DFT results

## single Pd atom adsorbed on Ta(110)
r2SCAN+rVV10 results
nearest-neighbor Ta distance at the saddle point of the minimum-barrier hop: 2.51 Å
Δz from the clean surface's topmost atom, at the saddle point of the hop with the lowest activation energy: 1.97 Å
Bader charge at the transition state of the lowest-barrier hop: -0.75 e
size of the adatom's Hirshfeld spin moment at the activated state of the easiest hop: 0.00 Bohr magnetons